Calculated properties

BaBiFSe2 in P4/nmm, No. 129, +1.5% strain along [110], no Poisson relaxation; GLLB-SC; hole effective mass (harmonic mean over directions): 0.328 m_0
F6KRb2Y in Fm-3m, No. 225; BEEF-vdW (remark: doubtful); hole effective mass (harmonic mean over directions): 6.312 m_0
LiAlSiGeO6 in P2; LAK; hole effective mass (harmonic mean over directions): 2.466 m_0
Bi2Cu2O4Se2Zr in I4/mmm, No. 139; r2SCAN+D3(BJ); hole effective mass (harmonic mean over directions): 0.672 m_0
Pb7STe6 in C2/m, No. 12, (001) biaxial strain, ε = -0.5%; PBEsol; hole effective mass (harmonic mean over directions): 0.102 m_0; strain energy: 0.458 meV/atom; mean in-plane stress σ_∥ (positive = tensile): -0.441 GPa
C5FeO5 in C2/c, No. 15, under 6 GPa; optB86b-vdW (remark: doubtful); hole effective mass (harmonic mean over directions): 5.237 m_0
Pb2S5Zn3 in R3m, No. 160, under 3 GPa; PBEsol; hole effective mass (harmonic mean over directions): 0.558 m_0
CrLi2O4Pb in I-42m, No. 121; OFR2; hole effective mass (harmonic mean over directions): 0.399 m_0; largest on-site spin moment: 1.752 μB
C10H10O2S2 in C2/c, No. 15, (010) biaxial strain, ε_∥ = +1.5%, ε_⊥ = 0; HSE06+D3 (remark: doubtful); hole effective mass (harmonic mean over directions): 3.933 m_0
C2H8N2 in P21/c, No. 14, under 2 GPa; rVV10 (remark: doubtful); hole effective mass (harmonic mean over directions): 1.081 m_0
InAsO4 in P21/c; PBEsol (remark: doubtful: two programs disagree under PBEsol); hole effective mass (harmonic mean over directions): 1.627 m_0
C6H7FO3 in P1, No. 1, under 4 GPa; mBEEF; hole effective mass (harmonic mean over directions): 5.301 m_0
NaGaCl3Br in Cm, -3.6% uniaxial strain along [010]; r2SCAN; hole effective mass (harmonic mean over directions): 1.978 m_0
CSe2 in P42/mnm, No. 136; LDA (remark: doubtful: it relaxed to a cell whose proportions differ from the given one's by over 8%); hole effective mass (harmonic mean over directions): 1.107 m_0
BiClH2I3Sc in P3m1, No. 156; rVV10; hole effective mass (harmonic mean over directions): 0.218 m_0
n-decane (C10H22); r2SCAN+D3(BJ) (remark: doubtful); hole effective mass (harmonic mean over directions): 2.725 m_0
CdClI in P21/m, +3.6% uniaxial strain along [001]; GLLB-SC (remark: doubtful); hole effective mass (harmonic mean over directions): 0.734 m_0
CO2 in P42/mnm, No. 136; r2SCAN+rVV10 (remark: doubtful); hole effective mass (harmonic mean over directions): 2.675 m_0
ordered Si0.5Sn0.5 in F-43m, No. 216; PBEsol; hole effective mass (harmonic mean over directions): 0.084 m_0
hexagonal β-CCuNS, -4.5% strain along [11-20], no Poisson relaxation; mBEEF; hole effective mass (harmonic mean over directions): 0.930 m_0
GeO in Cmce, No. 64; LDA; hole effective mass (harmonic mean over directions): 1.151 m_0
C12H16Cl4N2O6Pt in P-1, No. 2, under 4 GPa; r2SCAN+D3(BJ) (remark: doubtful); hole effective mass (harmonic mean over directions): 4.961 m_0
GeS7Sb4 in P-3m1, No. 164; GLLB-SC; hole effective mass (harmonic mean over directions): 0.583 m_0
Br4C in I-42m, No. 121; rVV10; hole effective mass (harmonic mean over directions): 1.343 m_0; median energy of optical transitions: 7.502 eV